compound  case  functional  remark  result
gas-phase dissociation TaCl5(NHMe2) → TaCl5 + HNMe2  -  ωB97M-V//ωB97X-D3(BJ)  not checked against measurements  bond dissociation energy at 0 K 1.37 eV
S at the coincidence-site interface formed by Cu(111) and wurtzite-type AlN(0001) with Al termination  most open Cu site, solute density 1/0.72 nm⁻², coincidence cell 13:9, twist 13.9°, ε(AlN) = -2.2%, -2.2%  DFT (r2SCAN)  not checked against measurements; an idealized interface, with no sites tried inside the AlN  segregation energy from a substitutional site in bulk Cu (negative if bound) -0.83 eV
CoSi2(111) without adsorbates, its outer trilayer consisting of one Co plane between two Si planes  C atom (bonded to 3 F and C; 2.9 Å above the adsorbate-free surface's top heavy atom) of intact adsorbed hexafluoroacetylacetone (enol), adsorbed at a surface density of 0.91 × 10¹⁴ per cm²  PBEsol ΔSCF on r2SCAN+rVV10 geometries  not checked against measurements  core-level C 1s binding-energy shift (relative to C bonded to 3 F and C in gaseous Hhfac, 1.34, 1.34, 1.34 and 1.52 Å from its heavy neighbours, after adding the adsorbate-free surface's work function) -2.61 eV
H-adsorbed InP(110) (θ = 10.9 H/nm², initially adsorbate-free surface)  1.47 nm² surface cell  r2SCAN+rVV10  a rebuilt layer, which a real surface needn't reach  mean Bader charge (added H bonded to 1 In) -0.34 e; mean H-In bond length (added H bonded to 1 In) 1.728 Å